* magnesium aluminum oxide (MgAl2O4) [Fd-3m, #227], (311) slab, spinel structure, 14.6 Å slab, relaxed in the 1×1 cell, a cut that shares one atomic plane's atoms between the two sides, with O outermost on both sides, on one of the slab's two faces, for the Al atom 0.95 Å below the outermost atom: r²SCAN (remark: may depend on the slab's thickness) vertical shift from the bulk lattice site (positive towards the vacuum) -0.07 Å, in-plane displacement from the bulk position 0.15 Å, net Bader charge 2.49 e, d_min(Al-O) 1.832 Å
* Rh [Fm-3m, #225], step along [001] on the (110) surface, unreconstructed monolayer-high step modeled by a (430) vicinal slab with 9.3 Å terraces, at the Rh site having 9 neighbors within a radius of 3.20 Å: GGA-PBEsol displacement Δz from the ideal bulk site along the outward normal of the vicinal surface -0.05 Å, average bond length change relative to bulk -0.9 %, mean energy of the filled d states (E_F set to zero) -2.63 eV
* Al [Fm-3m, #225], kink in the step along [011] on the (100) surface, no reconstruction, (29 -5 3) vicinal surface with 10.3 Å wide terraces and a kink-kink distance of 11.4 Å, average for 8-fold coordinated Al atoms (neighbors within 3.41 Å): GGA-PBEsol displacement Δz from the ideal bulk site along the outward normal of the vicinal surface -0.01 Å, average bond length change relative to bulk 0.0 %
* Ni [Fm-3m, #225], A step (close-packed, with a square microfacet) on the (111) surface, average over 9-fold coordinated Ni atoms (neighbors within 2.94 Å) on the stepped (335) surface with 7.8 Å wide terraces and unreconstructed single-layer steps: GGA-PBEsol displacement Δz from the ideal bulk site along the outward normal of the vicinal surface -0.03 Å, average bond length change relative to bulk -0.8 %, mean energy of the filled d states (E_F set to zero) -1.85 eV, atomic magnetic moment 0.69 μ_B
* Co [Fm-3m, #225], kink in the B step (close-packed, with a triangular microfacet) on the (111) surface, no reconstruction, (9 11 5) vicinal surface with 7.1 Å wide terraces and a kink-kink distance of 6.1 Å, average for 9-fold coordinated Co atoms (neighbors within 2.94 Å): GGA-PBEsol displacement Δz from the ideal bulk site along the outward normal of the vicinal surface -0.05 Å, average bond length change relative to bulk -1.1 %, mean energy of the filled d states (E_F set to zero) -2.10 eV, atomic magnetic moment 1.71 μ_B
* aluminum nitride (AlN) [P6_3mc, #186], (10-14) slab, N at depth 0.75 Å below the outermost atom on one face of a 18.1 Å thick wurtzite slab (relaxed, 1×1 cell), Al outermost on both faces, cut between planes 0.38 Å apart: r²SCAN (remark: the clean faces are a reconstruction, which may need heat to form; may depend on the slab's thickness) vertical shift from the bulk lattice site (positive towards the vacuum) -0.03 Å, in-plane displacement from the bulk position 0.03 Å, net Bader charge -2.35 e, d_min(N-Al) 1.782 Å, atomic magnetic moment 0.00 μ_B